Calculated properties

compound; space group; case; functional; remark; ⁶⁷Zn isotropic hyperfine interaction A_iso [MHz]; axial component (A∥ − A_iso)/2 of the ⁶⁷Zn hyperfine tensor [MHz]
wurtzite ZnO; P63mc; Ag on Zn's site, charge 0, spin 1/2, about C3v symmetry, nucleus: Zn with 4 O at 1.95 to 1.98 Å, 3.23 Å from the atom with the most spin, mean of 3 alike; DD-PBE0 on HSE06 geometries; the isotropic part lacks core polarization; -2.97; 0.59